First-principles data

HSE06 run on polar orthorhombic (Pca21) Hf0.5Zr0.5O2 with Ti on 18.8% of the cation sites, stress-free, one quasi-random Hf13Zr13Ti6O64 cell, single domain, axis 1 the long one and 3 along the polarization as counted from fluorite (remark: not checked against measurements) finished: piezoelectric tensor element e33 = -2.58 C m⁻², piezoelectric tensor element e31 = -4.96 C m⁻², piezoelectric tensor element e32 = -2.75 C m⁻², piezoelectric tensor element e15 = -0.98 C m⁻², piezoelectric tensor element e24 = 0.32 C m⁻²
PBEsol run on nitrogen-doped polar orthorhombic HfO2 (space group Pca2_1), N on 3.12% of anion sites, compensating V_O on 1.56% of O sites, (001) film at +2% biaxial strain, Hf32O61N2 cell, single domain, axis 1 the long one and 3 along the polarization as counted from fluorite (remark: not checked against measurements) finished: piezoelectric tensor element e33 = -1.66 C m⁻², piezoelectric tensor element e31 = -2.49 C m⁻², piezoelectric tensor element e32 = -1.53 C m⁻², piezoelectric tensor element e15 = -0.48 C m⁻², piezoelectric tensor element e24 = 0.48 C m⁻²
r²SCAN run on wurtzite-type AlN with gallium substituted on 16.7% and lutetium on 16.7% of the cation sites, stress-free, one quasi-random Al32Ga8Lu8N48 cell, single domain (remark: not checked against measurements) finished: piezoelectric tensor element e33 = 1.63 C m⁻², piezoelectric tensor element e31 = -0.59 C m⁻², piezoelectric tensor element e15 = -0.30 C m⁻², effective e31 of a clamped film = -1.24 C m⁻²
LDA run on Ga,Sc-codoped polar orthorhombic (Pca2_1) ZrO2 with Ga on 3.12% and Sc on 3.12% of the cation sites and compensating vacancies on 1.56% of the O sites, stress-free, one quasi-random Zr30GaScO63 cell, single domain, axis 1 the long one and 3 along the polarization as counted from fluorite (remark: not checked against measurements) finished: piezoelectric tensor element e33 = -1.45 C m⁻², piezoelectric tensor element e31 = -0.66 C m⁻², piezoelectric tensor element e32 = -1.55 C m⁻², piezoelectric tensor element e15 = -0.11 C m⁻², piezoelectric tensor element e24 = 0.84 C m⁻²
LDA run on polar orthorhombic (Pca21) ZrO2 with Y on 6.25% of the cation sites and Ta on 6.25% of the cation sites, (001) film at -2% biaxial strain, one quasi-random Zr28Y2Ta2O64 cell, single domain, axis 1 the long one and 3 along the polarization as counted from fluorite (remark: not checked against measurements) finished: piezoelectric tensor element e33 = -1.22 C m⁻², piezoelectric tensor element e31 = -0.62 C m⁻², piezoelectric tensor element e32 = -1.78 C m⁻², piezoelectric tensor element e15 = 0.02 C m⁻², piezoelectric tensor element e24 = 0.96 C m⁻²
LDA run on La,Ge-codoped polar orthorhombic (Pca2_1) Hf0.5Zr0.5O2 with La on 6.25% and Ge on 3.12% of the cation sites and compensating vacancies on 1.56% of the O sites, stress-free, one quasi-random Zr15Hf14La2GeO63 cell, single domain, axis 1 the long one and 3 along the polarization as counted from fluorite (remark: not checked against measurements) finished: piezoelectric tensor element e33 = -1.33 C m⁻², piezoelectric tensor element e31 = -0.65 C m⁻², piezoelectric tensor element e32 = -1.18 C m⁻², piezoelectric tensor element e15 = 0.02 C m⁻², piezoelectric tensor element e24 = 0.84 C m⁻²
r²SCAN run on gadolinium-doped Hf0.5Zr0.5O2 in the polar Pca2_1 phase, Gd on 12.5% of cation sites with compensating V_O on 3.12% of O sites, (001) film at -2% biaxial strain, one quasi-random Hf14Zr14Gd4O62 cell, single domain, axis 1 the long one and 3 along the polarization as counted from fluorite (remark: not checked against measurements) finished: piezoelectric tensor element e33 = -0.25 C m⁻², piezoelectric tensor element e31 = 0.06 C m⁻², piezoelectric tensor element e32 = -1.28 C m⁻², piezoelectric tensor element e15 = 0.32 C m⁻², piezoelectric tensor element e24 = 0.83 C m⁻²
LDA run on wurtzite AlN:Si with 18.8% cation-site substitution and 6.25% of cation sites vacant for charge compensation, stress-free, one quasi-random Al36Si9N48 cell, single domain (remark: not checked against measurements) finished: piezoelectric tensor element e33 = 1.66 C m⁻², piezoelectric tensor element e31 = -0.67 C m⁻², piezoelectric tensor element e15 = -0.34 C m⁻², effective e31 of a clamped film = -1.17 C m⁻²
PBEsol run on wurtzite AlN with Lu on 8.33% of the cation sites, (0001) film at -2% biaxial strain, one quasi-random Al44Lu4N48 cell, single domain (remark: not checked against measurements) finished: piezoelectric tensor element e33 = 1.33 C m⁻², piezoelectric tensor element e31 = -0.75 C m⁻², piezoelectric tensor element e15 = -0.48 C m⁻², effective e31 of a clamped film = -1.20 C m⁻²
r²SCAN run on barium-doped HfO2 in the polar Pca2_1 phase, Ba on 6.25% of cation sites with compensating V_O on 3.12% of O sites, (001) film at 0% biaxial strain, one quasi-random Hf30Ba2O62 cell, single domain, axis 1 the long one and 3 along the polarization as counted from fluorite (remark: not checked against measurements) finished: piezoelectric tensor element e33 = -1.36 C m⁻², piezoelectric tensor element e31 = -1.88 C m⁻², piezoelectric tensor element e32 = -1.83 C m⁻², piezoelectric tensor element e15 = -0.44 C m⁻², piezoelectric tensor element e24 = 0.41 C m⁻²
LDA run on wurtzite Al0.75Sc0.25N doped with 4.17% B on the cation sites, stress-free, one quasi-random Al34Sc12B2N48 cell, single domain (remark: not checked against measurements) finished: piezoelectric tensor element e33 = 2.52 C m⁻², piezoelectric tensor element e31 = -0.77 C m⁻², piezoelectric tensor element e15 = -0.26 C m⁻², effective e31 of a clamped film = -2.28 C m⁻²
HSE06 run on polar orthorhombic (Pca21) Hf0.5Zr0.5O2 with Yb on 18.8% of the cation sites and compensating vacancies on 4.69% of the O sites, stress-free, one quasi-random Hf13Zr13Yb6O61 cell, single domain, axis 1 the long one and 3 along the polarization as counted from fluorite (remark: not checked against measurements; the polar phase is strongly distorted) finished: piezoelectric tensor element e33 = -0.27 C m⁻², piezoelectric tensor element e31 = -0.06 C m⁻², piezoelectric tensor element e32 = -0.56 C m⁻², piezoelectric tensor element e15 = 0.18 C m⁻², piezoelectric tensor element e24 = 0.70 C m⁻²
r²SCAN run on wurtzite Al0.67Sc0.33N with La on 4.17% of the cation sites, stress-free, one quasi-random Al30Sc16La2N48 cell, single domain (remark: not checked against measurements) finished: piezoelectric tensor element e33 = 2.38 C m⁻², piezoelectric tensor element e31 = -0.66 C m⁻², piezoelectric tensor element e15 = -0.32 C m⁻², effective e31 of a clamped film = -2.08 C m⁻²
LDA run on wurtzite AlN:Si with 6.25% cation-site substitution and 2.08% of cation sites vacant for charge compensation, (0001) film at +2% biaxial strain, one quasi-random Al44Si3N48 cell, single domain (remark: not checked against measurements) finished: piezoelectric tensor element e33 = 2.09 C m⁻², piezoelectric tensor element e31 = -0.55 C m⁻², piezoelectric tensor element e15 = -0.24 C m⁻², effective e31 of a clamped film = -1.30 C m⁻²
PBEsol run on magnesium-doped ZrO2 in the polar Pca2_1 phase, Mg on 3.12% of cation sites with compensating V_O on 1.56% of O sites, (111) film at -3% biaxial strain, one quasi-random Zr31MgO63 cell, single domain, axis 1 the long one and 3 along the polarization as counted from fluorite (remark: not checked against measurements) finished: piezoelectric tensor element e33 = -2.52 C m⁻², piezoelectric tensor element e31 = -0.90 C m⁻², piezoelectric tensor element e32 = -2.16 C m⁻², piezoelectric tensor element e15 = -0.15 C m⁻², piezoelectric tensor element e24 = 0.83 C m⁻²
HSE06 run on gallium-doped Hf0.5Zr0.5O2 in the polar Pca2_1 phase, Ga on 6.25% of cation sites with compensating V_O on 1.56% of O sites, stress-free, one quasi-random Hf15Zr15Ga2O63 cell, single domain, axis 1 the long one and 3 along the polarization as counted from fluorite (remark: not checked against measurements) finished: piezoelectric tensor element e33 = -1.14 C m⁻², piezoelectric tensor element e31 = -1.91 C m⁻², piezoelectric tensor element e32 = -1.54 C m⁻², piezoelectric tensor element e15 = -0.33 C m⁻², piezoelectric tensor element e24 = 0.78 C m⁻²